Crystal  System  Theory  Remark  Isotropic ¹⁴N hfcc [MHz]  Dipolar hyperfine coupling T of ¹⁴N (A∥ = A$_{iso}$ + 2T) [MHz]  Quadrupolar coupling constant C$_{Q}$ for nitrogen-14 [MHz]  Spin density integrated over the atom's Voronoi cell [electrons]
beta-silicon nitride  point defect Ta$_\text{i}$, charge -2, spin 1/2, about C1 symmetry, nucleus: N with 3 Si at 1.70 to 1.82 Å, 3.25 Å from the atom with the most spin  PBEsol on HSE06 geometries  a lower, rearranged state exists  5.50  0.82  -1.90  0.028